Computed values

Within B2GP-PLYP-D3(BJ)//ωB97X-D3(BJ), H atom loss from gaseous InHCl to form InCl (remark: not checked against measurements) is found to have a bond dissociation energy at 0 K of 0.63 eV.
gaseous Te(hmds)2 (hmds: bis(trimethylsilyl)amido) was studied in PBE0-D3(BJ), where its R(Te-N), central atom-ligand equals 2.032 angstrom, its IAO partial charge of the central Te atom equals 0.65 e and its QTAIM atomic charge q(Te) at the central atom equals 0.92 e.
Within r2SCAN+rVV10, wurtzite AlN with Zn on 16.7% of the cation sites and Hf on 16.7% of the cation sites ((0001) film at -1% biaxial strain, one quasi-random Al32Zn8Hf8N48 cell) is found to have a volume per cation of 22.35 Å^3, a lattice constant ratio (c/a) of 1.603, a ⟨u⟩ of 0.3827 and a (σxx + σyy)/2 with z along the plane normal, tensile positive of -3.6 GPa.
Within ωB97M-V//ωB97X-D3(BJ), the gas-phase dissociation GeMe(SiH3)⁺ → GeMe⁺ + SiH3 (remark: not checked against measurements) is found to have a ΔE of dissociation at 0 K of 1.62 eV.
(cyclopentadienyl)tris(dimethylamido)hafnium adsorbed on a full inhibitor layer of CF3COOH (bound by CF3COOH → C2O2F3* + ½ H2; 6.3 per nm²), less one molecule per cell, on clean (0001) facet of Ru (cell footprint 1.57 nm², gas pressure set to 10 Pa) was studied in transition-state theory on r2SCAN+rVV10 (remark: not checked against measurements; the adsorbed precursor is ionized, so this holds only at about one per cell; with estimated vibrations), where its log10 of the equilibrium fractional coverage by the intact molecule at 250 °C, ignoring reactions equals -7.2.
Within scalar-relativistic PBE0, the O–Si pair (neutral atoms, isolated) (lowest state identified, atoms colliding head-on, vs. initial relative kinetic energy) (remark: not checked against measurements) is found to have a distance of closest approach r0 at E = 1 eV of 1.137 angstrom, a distance of closest approach r0 at E = 3 eV of 1.111 angstrom, a distance of closest approach r0 at E = 10 eV of 1.042 angstrom, a distance of closest approach r0 at E = 30 eV of 0.925 angstrom, a distance of closest approach r0 at E = 100 eV of 0.727 angstrom and a distance of closest approach r0 at E = 300 eV of 0.4986 angstrom.
Within LC-ωPBE-D3(BJ)/SMD//B3LYP-D4, the Si-O bond-breaking reaction in wet etching of As-doped oxide (modeled as a Si(OH)3-OAs(OH)2 cluster) by aqueous HF2⁻ (extra explicit waters: 3, etchant: 1 M, mechanism: associative) (remark: this method missed its lab check; the change with temperature is unreliable) is found to have a decadic logarithm of the Eyring–Polanyi rate per bond in s⁻¹ at 80 °C with etchant at 1 mol dm⁻³ of 3.1.
An H atom (neighbours Zn at 1.68 Å (which has 3 O), Zn at 1.74 Å (4 O); nearest O at 2.38 and 2.44 Å) with the most spin in its sphere at an O vacancy holding two H (charge +1; as two H on metals; the missing O was bonded to 2 In and 2 Zn; nearest metals In at 2.0 Å, In at 2.2 Å, Zn at 2.2 Å, Zn at 2.3 Å and Ga at 3.4 Å) in amorphous InGaZnO4 of low density (5.24 g/cm³) was studied in HSE06 on r2SCAN geometries (remark: a learned potential made the glass; this form is never the stable one in HSE06), where its integrated s spin density within the atom's PAW sphere equals 0.199 electrons.
Interstitial Be in 4H-SiC (P63mc) (in the lowest form on its migration path) was studied in HSE06 (remark: not checked against measurements), where its lowest of the three principal elastic dipole components, charge +2, Fermi level pinned to the VBM (positive = lattice dilation) equals -1.8 eV, its second-largest principal value of the elastic dipole tensor Pij at q = +2 with the Fermi level at the valence band edge (positive sign for expansion) equals 7.1 eV and its largest principal elastic dipole component, q = +2, Fermi level referenced to and set at the VBM (positive sign for lattice dilation) equals 7.1 eV.
A C atom (bonded to 3 H and Pt, and to Mo of the surface) of intact adsorbed Pt(MeCp)Me3 on bare Mo(110) (coverage 0.89 per nm²) was studied in RPBE ΔSCF on r2SCAN+rVV10 geometries (remark: its lab check passed, but had no case like this; partly dissociated, with a bond stretched by over 18%), where its C 1s BE (vs. EF, one-point calibration to experiment) equals 283.76 eV.
Within PBEsol, the band of the umbrella of SiH3 bonded to Si (mixed with the umbrella of SiH3 bonded to Ge; one mode per cell) at the reacting site after the step Si2H6(g) → SiH3* + SiH3* (at the two atoms of one dimer (bare Si and bare Ge)) on Si(001)-(2×1):H surface (termination intact outside the sites involved) (2.4 nm² per periodic cell) (remark: not checked against measurements; the product may have lower forms) is found to have an IR intensity per cell from the dynamic dipole normal to the surface of 160 km/mol.
Within r2SCAN-D4//ωB97X-D3(BJ), the gas-phase dissociative ionization e⁻ + AlMe(NMe3) → Al(NMe3) + CH3⁺ + 2 e⁻ (remark: not checked against measurements) is found to have a thermodynamic energy threshold E_thr at 0 K of 12.86 eV.
Within HSE06, a B atom occupying a Hf lattice site (BHf) in ordered Hf0.5Zr0.5O2 (P21, No. 4) (ordered structure, atoms exchanged with the bulk elements) (remark: a hybrid suits this metal reservoir poorly; not checked against measurements) is found to have a defect formation energy at mid-gap of 5.47 eV, a most stable charge state with the Fermi level at midgap of -1 e, a formation energy E_f of the defect with charge +3 for a Fermi level at the top of the valence band of 4.05 eV, a formation energy E_f of the defect with charge +2 for a Fermi level at the top of the valence band of 4.88 eV, a formation energy E_f of the defect with charge +1 for a Fermi level at the top of the valence band of 5.72 eV and a formation energy E_f of the defect with charge -1 for a Fermi level at the top of the valence band of 8.34 eV.
Within r2SCAN+rVV10, one K atom on free-standing monolayer 1T-SnS2 with two S vacancies, one in each face and as close as they can be (remark: not checked against measurements; the highest hop lies on one face, not in the crossing) is found to have an Eb for penetration through the sheet, from the landing site of 1.48 eV.
Within transition-state theory on rev-vdW-DF2 on r2SCAN+rVV10 geometries, one N2 molecule in amorphous sp²-BN (remark: not checked against measurements; the glass is a bond-switching model; for the intact gas, which may also react with the glass; may be too low, as a cell with no path isn't counted; uncertain by an order of magnitude or more; a real film may be far more permeable) is found to have a log10 permeability in mol/(m s Pa) at 25 °C (dilute-gas limit, median of 3 cells) of -44.4, a log10 permeability in mol/(m s Pa) at 200 °C (dilute-gas limit, median of 3 cells) of -33.7 and a log10 permeability in mol/(m s Pa) at 400 °C (dilute-gas limit, median of 3 cells) of -28.2.
An Al atom occupying a Mo lattice site (AlMo) in 2H-molybdenum ditelluride was studied in r2SCAN+rVV10 (remark: this charge state isn't settled), where its nearest-neighbour distance dNN of Al (neighbour: Te), charge +1 equals 2.66 angstrom, its Al off-site displacement, q = +1 equals 0.93 angstrom, its nearest-neighbour distance dNN of Al (neighbour: Te), charge 0 equals 2.68 angstrom and its Al off-site displacement, q = 0 equals 0.35 angstrom.
Within LAK on r2SCAN geometries, an O atom (bonded to 2 In and 1 Ga; 3.95 Å from the defect) at interstitial H (charge -1; as a hydroxyl; nearest metals Ga at 2.5 Å, In at 2.6 Å, Ga at 2.6 Å, In at 2.8 Å and Ga at 2.9 Å) in indium gallium oxide (amorphous, 1 In per 2 Ga) (remark: such values missed their lab check; a learned potential made the glass; metals trap two of the electrons, and in HSE06 such forms are almost never as stable as charge +1; includes a lasting rearrangement of the glass) is found to have a ¹⁷O QCC (C_Q) of 2.27 MHz.
a regular O atom near the interface of HfO2/SiO2 on Si(001) (1.3 Å into the amorphous SiO2 from interface 1, the upper (001) face of Si against SiO2, total charge +1, reaction: H in a bond of the channel → H on the interface's O) was studied in r2SCAN + harmonic transition-state theory (remark: one path at one site in one model; the reactants have a lower arrangement; only H's modes are counted; no tunnelling; not checked against measurements), where its forward kinetic isotope effect, kH/kD, at 125 °C equals 2.2 and its forward kinetic isotope effect, kH/kD, at 400 °C equals 1.7.
Within DD-PBE0, one N atom replacing one O atom in amorphous In-Ga-Zn oxide (In:Ga:Zn atomic ratio 3:2:1) (O site, pre-defect bonds 1.98/2.11 Å to Ga and 2.12/2.19 Å to In, EF = EC, vs. ½N2 and ½O2) (remark: a learned potential made the glass; not checked against measurements, and a related check on crystals missed; one site in one model) is found to have a ΔEf (charge +1) of 6.35 eV and a ΔEf (charge -1) of 3.46 eV.
Within rev-vdW-DF2//r2SCAN+rVV10, the removal of one surface atom as TiBr4(g) on initially bare rutile TiO2(110), after replacing 2.6 O per nm² by 2 Br each (1.15 nm² cell) (remark: not checked against measurements; a rebuilt layer, which a real surface needn't reach; an upper bound; sensitive to the slab's thickness) is found to have an energy of removal at the most favourable site found, using surface ligands where any are needed of 3.40 eV.
Within PBEsol on r2SCAN+rVV10 geometries, a short-circuited HfN(111)/Al0.67Sc0.33N(0001)/HfN(111) capacitor with a wurtzite film and N-terminated electrodes (thickness = 8 cation planes, lower-concentration cation in ordered zigzag chains, misfit strain applied to the rock-salt HfN electrodes, abrupt interfaces and a single domain assumed) (remark: the same calculation in r2SCAN+rVV10 missed its lab check; an electrode reconstructed; includes any change in the interface's bonding) is found to have a ΔΦB for electrons (P away from electrode − P toward electrode) of 0.72 eV.
Within one-shot HSE06 on r2SCAN+rVV10 orbitals and geometries, a freestanding HfO2 membrane with (112) faces and 3 cation layers, derived from the tetragonal P42/nmc polymorph (indices defined for lattice constants 3.6, 3.6, 5.2 Å, nothing adsorbed, not allowed to lower its symmetry) (remark: not checked against measurements; keeps its phase only while its symmetry is held) is found to have a surface energy (mean of both faces) of 1.8 J m-2 and a total energy relative to the bulk m-phase (P21/c) of 1536.5 meV per cation.
the formation of SiCl* and iPr-amd* from SiClN(C(CH3)(NCH(CH3)2))(CH(CH3)2)* on the CoSi(100) surface terminated by Co and Si atoms (iPr-amd: N,N'-diisopropylacetamidinate) was studied in harmonic transition-state theory on RPBE//rev-vdW-DF2, where its log10(kf/s⁻¹) at 200 °C equals 10.2, its log10(kf/s⁻¹) at 300 °C equals 10.6, its log10(kf/s⁻¹) at 400 °C equals 10.9 and its log10 of the site-normalized backward rate constant in s⁻¹ at unit coverages, 300 °C equals 6.3.
Within B2GP-PLYP-D3(BJ)//ωB97X-D3(BJ), gaseous W(CO)(N2) (name: carbonyl(dinitrogen)tungsten) (remark: not checked against measurements; a ground state's spin is unsure; lacks the spin-orbit correction; not a one-electron transition, so may not be a spectrum's first strong band) is found to have a vertical first electron affinity of 0.93 eV.